First-principles data

Formula, Space group, Functional, Calculated E_g [eV]
TiGeO3, R-3, r²SCAN+U, 1.4